Within PET-OMAD-S (machine-learned potential), Ag3RhPt5 (space group Fmm2) is found to have an enthalpy of formation of 0.10 eV atom⁻¹.

Within rVV10, As2S2Se (space group P2_1/c) (remark: doubtful: it relaxed to a cell whose proportions differ from the given one's by over 8%) is found to have an enthalpy of formation of -0.19 eV atom⁻¹.

Within PBEsol, SnAg2FCl5 (space group I4mm) is found to have an enthalpy of formation of -0.87 eV atom⁻¹.

ordered Nb3Te0.5S0.5 (space group Pm-3) was studied in AM05, where its enthalpy of formation equals -0.20 eV atom⁻¹.

BiInMg (space group F-43m) was studied in PET-OMAD-S (machine-learned potential), where its enthalpy of formation equals -0.07 eV atom⁻¹.

Within r2SCAN, Zr3Se (space group I-4) is found to have an enthalpy of formation of -0.79 eV atom⁻¹.

Within SevenNet-0 (machine-learned potential), ordered Mg0.5Cd0.5CuO2 (space group Cmmm) (remark: doubtful: the cell's symmetry or starting geometry may have kept it from a lower structure) is found to have an enthalpy of formation of -1.12 eV atom⁻¹.

Within r²SCAN+D4, AlAg4 (space group I4/m) is found to have an enthalpy of formation of -0.03 eV atom⁻¹.

Within optB88-vdW, BaRh2In (space group P63/mmc) (remark: doubtful: it includes the strain energy of another functional's geometry) is found to have an enthalpy of formation of -0.34 eV atom⁻¹.

Within r2SCAN, Fe2VSc (space group P4/mmm) is found to have an enthalpy of formation of 0.05 eV atom⁻¹.

TaZrHfSe6 (space group Cm) was studied in LDA (remark: doubtful: it includes the strain energy of another functional's geometry), where its enthalpy of formation equals -1.13 eV atom⁻¹.

ordered InP0.5As0.5 (space group Pmn2_1) was studied in MS1 (remark: doubtful: it includes the strain energy of another functional's geometry), where its enthalpy of formation equals -0.24 eV atom⁻¹.

PdPt2B (space group Cmcm) was studied in r²SCAN+rVV10 (remark: doubtful: it includes the strain energy of another functional's geometry), where its enthalpy of formation equals -0.24 eV atom⁻¹.

Within LDA, Co2LaSiP (space group I4mm) (remark: doubtful: it includes the strain energy of another functional's geometry) is found to have an enthalpy of formation of -0.89 eV atom⁻¹.

HfZrSn2S8 (space group I-4m2) was studied in r²SCAN+D3(BJ)-ATM, where its enthalpy of formation equals -1.04 eV atom⁻¹.

AuPdTi2Zr2 (space group I-4m2) was studied in PET-OMat-S (machine-learned potential), where its enthalpy of formation equals -0.41 eV atom⁻¹.

Within r²SCAN+SOC, HgTlLiTe2 (space group C2/m) (remark: doubtful: it includes the strain energy of another functional's geometry) is found to have an enthalpy of formation of -0.51 eV atom⁻¹.

SnSiTe3 (space group P-31m) was studied in PET-OMAD-S (machine-learned potential) (remark: doubtful: it includes the strain energy of another functional's geometry), where its enthalpy of formation equals -0.14 eV atom⁻¹.

ScRu2P2 (space group I4/mmm) was studied in optB86b-vdW (remark: doubtful: it includes the strain energy of another functional's geometry), where its enthalpy of formation equals -0.93 eV atom⁻¹.

Within LDA, ZnGePAs (space group Cc) is found to have an enthalpy of formation of -0.09 eV atom⁻¹.

Within rMS-RPBEl, Co3MoSi4 (space group R3) (remark: doubtful: it includes the strain energy of another functional's geometry) is found to have an enthalpy of formation of -0.39 eV atom⁻¹.

Within SCAN+rVV10, ordered Cd0.25Zn0.5Hg0.25S0.75Se0.25 (space group P1) (remark: doubtful: it includes the strain energy of another functional's geometry) is found to have an enthalpy of formation of -0.66 eV atom⁻¹.

NaGaO2 (space group I-42d) was studied in SCAN (remark: doubtful: it includes the strain energy of another functional's geometry), where its enthalpy of formation equals -2.08 eV atom⁻¹.

Ag2Pd6Pt (space group C2/m) was studied in PET-MAD-S 1.6 (machine-learned potential), where its enthalpy of formation equals -0.03 eV atom⁻¹.

Cs2Ge3Te5 (space group C2/m) was studied in r²SCAN+rVV10, where its enthalpy of formation equals -0.47 eV atom⁻¹.

AlGa2InIrCa (space group Pmma) was studied in optB88-vdW (remark: doubtful: it includes the strain energy of another functional's geometry), where its enthalpy of formation equals -0.48 eV atom⁻¹.

Ta2La5O12 (space group C2/m) was studied in r2SCAN, where its enthalpy of formation equals -3.62 eV atom⁻¹.

Sc2InGa4AlAs8 (space group Pm) was studied in HSE06, where its enthalpy of formation equals -0.57 eV atom⁻¹.

Within PBEsol, ordered Au2MgSi0.5Ge0.5S3Se (space group Cm) (remark: doubtful: it relaxed to a cell whose proportions differ from the given one's by over 8%) is found to have an enthalpy of formation of -0.43 eV atom⁻¹.

Within r2SCAN, Cs2WO2F4 (space group C2/m) is found to have an enthalpy of formation of -2.77 eV atom⁻¹.

Hf3IrAl3Si2 (space group P-62m) was studied in HSE06 (remark: doubtful: it includes the strain energy of another functional's geometry), where its enthalpy of formation equals -0.79 eV atom⁻¹.

Within r²SCAN+SOC, InCuPt2 (space group I4/mmm) is found to have an enthalpy of formation of -0.40 eV atom⁻¹.